Computed values

amorphous HfO2–ZrO2–Ta2O5–SiO2 (61.6 mol% HfO2, 24.9 mol% ZrO2, 8.1 mol% Ta2O5, 5.4 mol% SiO2) was studied in r2SCAN+rVV10 (remark: a learned potential made the glass), where its harmonic heat capacity at 500 K equals 0.367 kJ/(kg K) and its harmonic heat capacity at 600 K equals 0.380 kJ/(kg K). Within r2SCAN+rVV10, amorphous Ta2O5–HfO2–ZrO2 (37 mol% Ta2O5, 34.2 mol% HfO2, 28.8 mol% ZrO2) (remark: a learned potential made the glass) is found to have a harmonic heat capacity at 500 K of 0.364 kJ/(kg K) and a harmonic heat capacity at 600 K of 0.377 kJ/(kg K). Within r2SCAN+rVV10, amorphous Si56Mg44 oxide (remark: a learned potential made the glass) is found to have a harmonic heat capacity at 100 K of 0.278 kJ/(kg K), a harmonic heat capacity at 150 K of 0.452 kJ/(kg K), a harmonic heat capacity at 200 K of 0.594 kJ/(kg K), a harmonic heat capacity at 250 K of 0.707 kJ/(kg K), a harmonic heat capacity at 300 K of 0.798 kJ/(kg K) and a harmonic heat capacity at 400 K of 0.930 kJ/(kg K). amorphous Si (density 2.285 g/cm³) was studied in r2SCAN+rVV10 (remark: a learned potential made the glass), where its harmonic heat capacity at 500 K equals 0.821 kJ/(kg K) and its harmonic heat capacity at 600 K equals 0.840 kJ/(kg K). Within r2SCAN+rVV10, amorphous B2O3–SiO2 (36.1 mol% B2O3, 63.9 mol% SiO2) (remark: a learned potential made the glass) is found to have a harmonic heat capacity at 100 K of 0.302 kJ/(kg K), a harmonic heat capacity at 150 K of 0.451 kJ/(kg K), a harmonic heat capacity at 200 K of 0.582 kJ/(kg K), a harmonic heat capacity at 250 K of 0.698 kJ/(kg K), a harmonic heat capacity at 300 K of 0.798 kJ/(kg K) and a harmonic heat capacity at 400 K of 0.960 kJ/(kg K). Within r2SCAN+rVV10, amorphous Si0.9H0.1 (density 2.199 g/cm³) (remark: a learned potential made the glass) is found to have a harmonic heat capacity at 500 K of 0.872 kJ/(kg K) and a harmonic heat capacity at 600 K of 0.897 kJ/(kg K). amorphous SnO2-ZnO (molar ratio 60:40) was studied in r2SCAN+rVV10 (remark: a learned potential made the glass), where its harmonic heat capacity at 100 K equals 0.177 kJ/(kg K), its harmonic heat capacity at 150 K equals 0.260 kJ/(kg K), its harmonic heat capacity at 200 K equals 0.325 kJ/(kg K), its harmonic heat capacity at 250 K equals 0.372 kJ/(kg K), its harmonic heat capacity at 300 K equals 0.407 kJ/(kg K) and its harmonic heat capacity at 400 K equals 0.450 kJ/(kg K). Within r2SCAN+rVV10, amorphous In2O3–SnO2–ZnO–SiO2 (37 mol% In2O3, 32.9 mol% SnO2, 19.2 mol% ZnO, 11 mol% SiO2) (remark: a learned potential made the glass) is found to have a harmonic heat capacity at 500 K of 0.455 kJ/(kg K) and a harmonic heat capacity at 600 K of 0.469 kJ/(kg K).